Calculated properties

Formula  Space group  Method  Result
Ba3Rh4Zn4  I-43m  r²SCAN  interband ε2 at 3 eV 9.1; interband ε2 at 5 eV 5.2
La3BiN  Pm-3m  r2SCAN+rVV10  bare plasma frequency ωpl 4.83 eV; square root of the mean-square Fermi velocity 5.42 ×10⁵ m/s; product of resistivity and mean free path 12.0 ×10⁻¹⁶ Ω m²